compound	space group	system	theory	remark	formation energy E_f [eV]
TaPt	Pmma	neutral Ta vacancy (site 2 of 2), 24-atom cell, Ta-rich	DFT-r2SCAN	-	2.36
ScV4Al8	I4/mmm	neutral V vacancy, 26-atom cell, from the pure elements	WC	doubtful: it includes the strain energy of another functional's geometry	1.90
Mg-Sc-In compound MgSc2In	#47	neutral V_{In} defect, 32-atom host supercell, chemical potentials taken from the elemental phases	DFT-PBEsol	-	2.60
Mg4CuGa	C2/c	neutral Ga-on-Mg antisite (12-fold site), 24-atom cell, from the pure elements	DFT (LDA)	doubtful: it includes the strain energy of another functional's geometry	-0.09
Hf-Ti-In compound Hf9TiIn2	#123	neutral Ti_{In} defect, 24-atom host supercell, chemical potentials taken from the elemental phases	DFT-HSE06	doubtful: it includes the strain energy of another functional's geometry	1.24
Rh-Pt-Ni-Al compound Rh2PtNiAl4	#166	neutral Pt_{Al} defect (next to 6 Al, 1 Ni, 3 Pt and 4 Rh), 32-atom host supercell, chemical potentials taken from the elemental phases	DFT-PBEsol	-	1.74
SrRu2IrGa4	R-3m	neutral Sr interstitial, 32-atom cell, from the pure elements	SevenNet-0 (machine-learned potential)	-	3.55
HfCo2Ga	Fm-3m	neutral Hf-on-Ga antisite, 32-atom cell, from the pure elements	DFT-HSE06	doubtful: it includes the strain energy of another functional's geometry	0.23
ScZrP2	R-3m	neutral Zr vacancy, 52-atom cell, from the pure elements	optB88-vdW	doubtful: it includes the strain energy of another functional's geometry	3.86
Al6GaPAs6	#160	neutral V_{As} defect (site 2 of 6), 42-atom host supercell, chemical potentials taken from the elemental phases	PBEsol+D3(BJ)	doubtful: it includes the strain energy of another functional's geometry	4.08
Zr-Nb-Mn compound ZrNbMn4	#216	neutral Mn_{Zr} defect, 24-atom host supercell, chemical potentials taken from the elemental phases	DFT-PBEsol	-	0.95
WTi2SnS8	C2/m	neutral Ti vacancy, 36-atom cell, from the pure elements	DFT-HSE06	doubtful: it includes the strain energy of another functional's geometry	5.89